{"compound": "CaCo2MnO6", "space_group": "Cmcm", "method": "r²SCAN+U", "calculated smallest direct gap [eV]": 2.58}